DFT results

compound; space group; method; remark; result
monoclinic ordered In0.25Ga0.25Al0.5N; Pm, No. 6; PBEsol; -; "lowest ω_opt(Γ) (< 0 if imaginary) 114.7 1/cm; ε∞ (isotropic average) 5.636; directionally averaged long-wavelength refractive index 2.374"
trigonal ordered Si1.5Ge0.5C; P3m1, No. 156; GFN1-xTB (tight binding); doubtful: it relaxed to a cell whose proportions differ from the given one's by over 8%; lowest ω_opt(Γ) (< 0 if imaginary) 102.1 1/cm